First-principles data

HISS gives V_Si near the interface of SiO$_{2}$ on the polar faces of 4H-SiC, model 3 (5.8 Å into the 4H-SiC from interface 1, the Si face, (0001), of 4H-SiC against SiO2, at a site bonded to 4 C) (remark: one site in one model; the defect moves or rebonds away from this site; includes a wider rearrangement of the stack; the same calculation in HSE06 missed its lab check) a thermodynamic transition level ε(+2/+1) relative to the 4H-SiC valence band maximum of 1.51 eV and a thermodynamic transition level ε(+1/0) relative to the 4H-SiC valence band maximum of 2.37 eV.